Calculated properties

Crystal & System & Method & Remark & ¹⁷O NMR quadrupolar coupling parameter C_Q [MHz] \\
\hline
low-density amorphous InGaZnO$_{4}$ (4.75 g/cm³) & O atom (bonded to 2 In and 1 Zn at 1.92 to 2.06 Å), quenched structure 1, no defects & LAK on r²SCAN geometries & such values missed their lab check; a learned potential made the glass & 4.42 \\